Computed values

Sc3MgRu4 (space group R-3m) by r²SCAN => Sc 3d PDOS per atom integrated over occupied states 1.8, centroid of the occupied Sc 3d PDOS (E_F = 0) -1.84 eV, Ru 4d PDOS per atom integrated over occupied states 7.6, centroid of the occupied Ru 4d PDOS (E_F = 0) -1.62 eV